Calculated properties

When Ag₄GeSe₄SiTe₄Zn₂ (No. 5) is calculated with DFT-PBEsol, the calculated VBM–CBM gap is 0.3 eV.